* Y4Zr3O12 (space group P-1): r2SCAN meta-GGA density 5.41 g/cm³, energy above competing phases -13 meV/atom, cohesive energy 7.40 eV/atom
* Ca4SnTe5 (space group R-3m): r2SCAN+rVV10 density 4.74 g/cm³, energy above competing phases 21 meV/atom, cohesive energy 4.06 eV/atom
* C29H4 (space group P-3m1): r2SCAN+rVV10 density 2.18 g/cm³, energy above competing phases 14 meV/atom, cohesive energy 7.08 eV/atom, states at Fermi level 0.01 per eV per atom
* GaAl2N3 (space group Cmc21): r2SCAN meta-GGA density 4.28 g/cm³, energy above competing phases 2 meV/atom, cohesive energy 5.37 eV/atom
* RaHg2Te3 (space group Cmcm): r2SCAN+D4 density 8.06 g/cm³, energy above competing phases 95 meV/atom, states at Fermi level 0.03 per eV per atom
* FeGeO3 (space group P-1): r2SCAN+U density 5.11 g/cm³, energy above competing phases 37 meV/atom
* AgCu3O2 (space group I4132): r2SCAN+U density 6.46 g/cm³, energy above competing phases 77 meV/atom
* In2TiS5 (space group P-1): r2SCAN+rVV10 density 4.09 g/cm³, energy above competing phases 74 meV/atom, cohesive energy 4.18 eV/atom
* Nb2VBi (space group P42/mmc): r2SCAN meta-GGA density 10.08 g/cm³, energy above competing phases 116 meV/atom, cohesive energy 4.88 eV/atom, states at Fermi level 0.28 per eV per atom
* Cu3ScGa2O6 (space group P-3m1): r2SCAN+U density 5.65 g/cm³, energy above competing phases 30 meV/atom
* AlBO3 (space group C2/c): r2SCAN+U density 3.81 g/cm³
* VGe (space group P213): r2SCAN meta-GGA density 7.23 g/cm³, energy above competing phases 75 meV/atom, cohesive energy 4.54 eV/atom, states at Fermi level 0.46 per eV per atom